Calculated properties

| Compound | System | Theory | Remark | Result |
|---|---|---|---|---|
| a-InGaZnO4 (cooling rate 3 K/ps) | 96 O atoms, defect-free, quenched sample 3 | r²SCAN | not checked against measurements; a learned potential made the glass | standard deviation of the initial-state O 1s core-level shift across atoms 0.36 eV; lowest initial-state O 1s BE shift relative to the site average -0.91 eV; maximum initial-state O 1s binding-energy shift relative to the mean over these atoms 1.07 eV |
| α-cristobalite SiO2(101) slab bearing 4.9 single silanols (≡Si-OH) per square nanometer of surface | band of the symmetric Si-C stretch of CH3 bonded to Si (mixed with the Si-N stretch of N bonded to two C and Si; one mode per cell) at the reacting site after the step O-H* + SiMe2(NMe2)2 → O-SiMe2(NMe2)* + HNMe2, 1.6 nm² cell | rev-vdW-DF2 | the product may have lower forms | average length of the bonds undergoing the stretching vibration 1.863 angstrom |
| otherwise H-covered Si(110) | reaction Ga(C2H5)3(g) → Ga(C2H5)2* + C2H5* (dissociative adsorption) at two bonded surface atoms (bare Si and bare Si), 1.25 nm² cell | HSE06-D3(BJ)//r²SCAN+rVV10 | not checked against measurements | pre-reaction adsorption energy, negative when bound -1.11 eV; reaction energy relative to the separated reactants -3.27 eV |
| a free-standing (100) film of 4 cation layers cut from antipolar orthorhombic (Pbca) HfO2 | indexed on a 10.0 × 5.2 × 5.0 Å cell, bare | one-shot HSE06 on r²SCAN+rVV10 orbitals and geometries | not checked against measurements; it may have no barrier to the lower form; only metastable | γ_surf (mean of both faces) 1.95 J m-2; relative energy ΔE referenced to monoclinic P21/c bulk 858.3 meV per cation |
| Ru(0001) with 4.0 F/nm² on the terrace | etch step *RuF4 + *F → RuF5(g) (the Ru is an adatom, and takes F from the terrace), 1.01 nm² cell | r²SCAN+rVV10 | its electronic state is in doubt | Bader charge on the reacting F atom in the transition state -0.66 e |
| non-defect O atom near the interface of a-InGaZnO4 with an a-HfO2 overlayer | 1.8 Å into the amorphous HfO2 from interface 2, total charge +1, reaction: O-H → H on another O, sought towards the channel's middle | r²SCAN | one path at one site in one model; the products have a lower arrangement; not checked against measurements | ETS − EFS 0.12 eV; ΔE_rxn 0.74 eV |